Simulation summary

At the GGA-PBEsol level, TaNb₂N₃ (space group Cm) (-1.6% biaxial strain in the (001) plane) shows a theoretical band-gap energy of 0.00 eV. According to GGA-PBEsol, MnNiSe₂ (space group P-3m1) has a total magnetic moment per atom of 0.78 μB per atom. According to GGA-PBEsol, ScCrH₂ (space group Pmmm) (-1% uniaxial strain along [001]) has an average volume per atom of 10.0 A^3/atom. According to GGA-PBEsol, a sheet of ordered Mo₀.₂₅W₀.₇₅Se₂ (+2% biaxial strain in its plane) has an elastic strain energy of 10.78 meV per atom and a mean in-plane 2D stress (positive = tensile) of 2.759 N/m. At the DFT-LDA level, stannite-type Cu₂FeGeSe₄ (on the lattice of Cu2FeSnSe4) shows a theoretical band-gap energy of 0.00 eV. According to r²SCAN+rVV10, Cu₂CdHfO₄ (space group P4mm) has a D(E) averaged from about 0.2 eV below to about 0.2 eV above E_F of 0.176 states/eV per atom. According to GGA-PBE, ordered Hf₀.₆Zr₀.₂Ti₀.₂N (space group Imm2) (+0.75% biaxial strain in the (001) plane) has an average volume per atom of 11.5 A^3/atom. At the PET-OMAD-S (machine-learned potential) level, ordered In₁.₅Al₁.₅N₂Sb (space group P3m1) (remark: without LO-TO splitting) shows an ω_max(Γ) of 749 1/cm. At the GW (G₀W₀@PBE) level, zinc-blende ZnS (space group F-43m) shows a theoretical minimum direct band gap of 3.110 eV. Experiment gives it a band gap of 3.8 eV (cubic, single crystal). According to HSE06@PBE, ordered K₂LiAs₀.₅P₀.₅ (space group Amm2) (+3% biaxial strain in the (001) plane) has a theoretical band-gap energy of 1.26 eV. At the WC level, Pd₅In₃ (space group Pbam) (remark: doubtful: it includes the strain energy of another functional's geometry) shows an E_f of -0.53 eV/atom. At the PET-OMat-S (machine-learned potential) level, Ni₂CoPd (space group P4/mmm) shows a min. optical phonon freq. at Γ (imag. as negative) of 116.4 1/cm.